Calculated properties

Crystal & Space group & Case & Method & Result \\
\hline
titanium ruthenium oxide (Ti$_{2}$RuO$_{7}$) & P2$_{1}$/c & - & r²SCAN+rVV10 & volume per atom 11 A^3/atom \\
strontium indium tin nitride (SrIn$_{2}$SnN$_{4}$) & R3m & - & r²SCAN & heat of formation -0.2 eV atom⁻¹ \\
manganese phosphide (Mn$_{3}$P$_{2}$) & R32 & - & r²SCAN & magnetic moment 0.0 μ_B/atom \\
Sc$_{3}$ZrCo$_{3}$Pd$_{4}$Sn$_{4}$ & R3m & double counting: fixed, bands: r2scan, kelvin: 600 & r²SCAN+DMFT at 600 K with a fixed double counting, paramagnetic & paramagnetic DMFT band gap 0.0 eV \\
Sb2Te2S & R-3m & - & r²SCAN+rVV10 & crystallographic density D$_{x}$ 5.88 g/cm3; signed distance to the hull of all other phases (positive above) 2 meV atom⁻¹; cohesive energy (E$_{coh}$) 2.92 eV atom⁻¹ \\
intermetallic Zr$_{2}$VAl$_{3}$ & R$\bar{3}$m & - & r²SCAN & volume per atom 18 A^3/atom \\
GeTa$_{2}$Te$_{6}$ & P$\bar{1}$ & - & r²SCAN+rVV10 & heat of formation -0.3 eV atom⁻¹ \\
gallium titanium oxide (GaTi$_{3}$O$_{6}$) & C2/m & - & r²SCAN+U & magnetic moment 0.0 μ_B/atom \\